DFT results

MgPd6Tl (I4mm, No. 107) / r²SCAN / bulk modulus: 146 GPa
C2Nb2Ti (R-3m, No. 166) / r²SCAN / bulk modulus: 236 GPa
In2Ti2O7 (Fd-3m) / r2SCAN+U / bulk modulus: 205 GPa
Hg2O5Te (Pna21, No. 33) / r2SCAN+rVV10 / bulk modulus: 97 GPa
CuEr5S4 (I4/m, No. 87) / r2SCAN+rVV10 / bulk modulus: 97 GPa
As6Mn2NiO24V3 (R3, No. 146) / r2SCAN+U / bulk modulus: 104 GPa
Mn2S4Sn (Pnma, No. 62) / r²SCAN / bulk modulus: 57 GPa
Ge4Sc2Zr3 (Pnma, No. 62) / r²SCAN / bulk modulus: 108 GPa
RbBaBr3 (R3c) / r2SCAN+rVV10 / bulk modulus: 15 GPa
NiSnSr (Pnma, No. 62) / r²SCAN / bulk modulus: 60 GPa
GaLa5Sn2 (I4/mcm, No. 140) / r²SCAN / bulk modulus: 43 GPa
InNaSe2 (R-3m, No. 166) / r2SCAN+rVV10 / bulk modulus: 46 GPa
calcium polonide (CaPo) (Fm-3m, No. 225) / r2SCAN+rVV10 / bulk modulus: 37 GPa
Y2MgTe4 (Fd-3m) / r2SCAN+rVV10 / bulk modulus: 45 GPa
S6SnTa3 (P63/mcm, No. 193) / r²SCAN / bulk modulus: 70 GPa
CsGeSe4Sm (P212121, No. 19) / r2SCAN+rVV10 / bulk modulus: 23 GPa